Simulation summary

CrWMn2O8 (Amm2), 1 + 1 superlattice by r2SCAN → W–neighbour distance averaged over the 4 closest atoms 1.780 angstrom